DFT results

At the GGA-PBE level, a slab cut parallel to the (11-20) plane of C1 Y2 (t ≈ 7 Å, outermost Y atoms replaced with Lu) shows a workfunction of 2.91 eV. At the GGA-PBE level, the (010) surface of NiSb2 in Pnnm (15.7 Å film) shows a workfunction of 4.45 eV. At the GGA-PBEsol level, the Mo1 Nb1 Si4(100) surface in Cmmm (9.2 Å thick film) shows a workfunction of 4.37 eV. According to r²SCAN, the FeB-type LaSi(010) surface in Pnma (7.9 Å thick film) has a workfunction of 2.82 eV. According to GGA-PBE, the Mo1 Si6 W2(001) surface in Fmmm (6.8 Å thick film) has a workfunction of 4.29 eV. According to GGA-PBEsol, the Ni1 Ru2 Si6(100) surface in Immm (5.8 Å thick film) has a workfunction of 4.84 eV. At the GGA-PBE level, the (110) surface of VRuSi in F-43m (4.0 Å film) shows a workfunction of 4.05 eV. At the LDA level, a (100) film of TiSi (about 10 Å thick) shows a workfunction of 3.25 eV.